Compound & Case & Functional & Remark & Result \\
\hline
clean Mo(110) & reaction MoF6 → MoF4* + F* + F*, in-plane cell area 1.12 nm² & r²SCAN+rVV10 & not checked against measurements & reaction energy from the separated reactants to the adsorbed products, with the surface annealed -6.16 eV \\
a free-standing (001) film of 6 cation layers cut from polar orthorhombic (Pca21) Hf0.5Zr0.5O2 & polar axis c, Hf and Zr in alternate planes, with 1 × (O replaced by N on the positive face and H⁺ added on the negative face) per 26 Å² cell & one-shot HSE06 on r²SCAN+rVV10 orbitals and geometries & not checked against measurements; sensitive to the arrangement of H; the k-mesh can miss a band edge & electron affinity E$_{vac}$ − E$_C$ (bulk E$_C$, surface with positive bound polarization charge) 3.09 eV; bulk-based EA of the negatively polarized surface 1.56 eV \\
bare Ru(0001) & C atom (in CH3Al; bonded to 3 H and Al) of reacted AlHMe2 (split into CH4Al (on Ru) and CH3 (on Ru)), coverage 0.99 per nm² & PBEsol ΔSCF on r²SCAN+rVV10 geometries & not checked against measurements; other products may be lower & core-level C 1s binding-energy shift (relative to C bonded to 3 H and Al in gaseous AlHMe2, after adding the adsorbate-free surface's work function) -1.13 eV \\
amorphous Ga$_2$O$_3$ & O atom (bonded to 3 Ga; 2.85 Å from the defect) at interstitial H (charge +1; as a hydroxyl; nearest metals Ga at 2.4 Å, Ga at 2.5 Å, Ga at 3.0 Å, Ga at 3.3 Å and Ga at 3.4 Å) & HSE06 on r²SCAN geometries & such values missed their lab check; a learned potential made the glass & ¹⁷O quadrupolar coupling constant C_Q 6.57 MHz \\
V_O defect in the interface region of a-HfO$_2$ on a-InGa$_3$Zn$_2$O$_8$ & layer: amorphous HfO$_2$, distance from interface 1: 4.4 Å, bonded atoms: 3 Hf, Fermi level: VBM of a-InGa$_3$Zn$_2$O$_8$, reference: O$_2$ molecules & HSE06 & one site in one model; the defect moves or rebonds away from this site; a lower structure may be missing; not checked against measurements & formation energy of the +2 charge state -3.83 eV \\
dissociation of adsorbed cyclo[C(CHC)CHCHCHCH] into cyclo[C(CHC)CCHCHCH]* and H* on Ir(111) & - & harmonic transition-state theory on r²SCAN+rVV10//rev-vdW-DF2 & the same calculation in rev-vdW-DF2 missed its lab check on barriers & log10(k$_f$/s⁻¹) at 200 °C 2.8; log10(k$_f$/s⁻¹) at 300 °C 4.6; log10(k$_f$/s⁻¹) at 400 °C 5.9; log10(k$_{rev}$/s⁻¹) at 300 °C, per site at unit coverages 7.6 \\
the Σ17 (410)[001] symmetric tilt grain boundary in rock-salt MgO & - & HSE06 & from thin grains and few k-points, so it can be tenths of an eV off & theoretical E$_g$ 5.12 eV; topmost occupied level with respect to the bulk VBM -0.01 eV; lowest unoccupied level measured from the bulk CBM -1.43 eV \\
single gas-phase pair of neutral O and Si atoms & lowest electronic state found, relative to the separated-atom limit & scalar-relativistic PBE0 & not checked against measurements & interatomic potential energy U(r) at r = 0.35 Å 786.1 eV; interatomic potential energy U(r) at r = 0.4 Å 553.5 eV; interatomic potential energy U(r) at r = 0.45 Å 400.4 eV; interatomic potential energy U(r) at r = 0.5 Å 297.6 eV; interatomic potential energy U(r) at r = 0.6 Å 177.1 eV; interatomic potential energy U(r) at r = 0.7 Å 113.5 eV \\
amorphous Al2O3 with 7.2 OH per nm² & isopropoxodimethylaluminium adsorbed on a full inhibitor layer of aniline (bound by aniline + OH* → C6H6N* + H2O; 4.5 per nm²), less one molecule per cell,, 1.11 nm² cell, gas at 10 Pa & transition-state theory on rev-vdW-DF2//r²SCAN+rVV10 & not checked against measurements; one patch of a glass that a learned potential made; the slab has a lower form; with estimated vibrations & log10 of the equilibrium fractional coverage of the molecular (non-dissociated) precursor state at 250 °C, ignoring its reactions -11.5 \\
amorphous phase of InGaZnO$_4$ (270 K/ps quench) & H atom (of a hydroxyl; nearest O at 1.022 and 1.55 Å; its O has In at 2.12 Å (which has 6 O), In at 2.30 Å (6 O), In at 2.41 Å (4 O)) at interstitial H (charge -1; as a hydroxyl; nearest metals Zn at 2.6 Å, In at 2.7 Å, In at 2.7 Å, In at 2.7 Å and In at 2.9 Å) & HSE06 on r²SCAN geometries & such values missed their lab check, which had only other elements; a learned potential made the glass; it may ionize in a larger cell; metals trap two of the electrons, and in HSE06 such forms are almost never as stable as charge +1 & ²H quadrupole coupling constant C_Q 0.147 MHz; quadrupolar asymmetry 0.05 \\
(001) silicon with ZrO$_2$ over an interlayer of SiO$_2$ & mean line of the regular O atoms inside the amorphous ZrO2 in a stack & r²SCAN ΔSCF on HSE06 geometries & one small model of the interface; includes this model's interface dipole & shift in oxygen 1s binding energy from the average for atoms inside the amorphous SiO$_2$ layer atop the channel -1.60 eV \\
clean, 2×1-reconstructed (001) face of silicon & band of the symmetric Si-H stretch of SiH3 bonded to Ge (one mode per cell) at the reacting site after the step SiH4(g) → SiH3* + H* (at neighbouring atoms of two dimers in one row (bare Ge and bare Ge)), 2.4 nm² per periodic cell & PBEsol & the product may have lower forms & ν̃_harm 2139 1/cm \\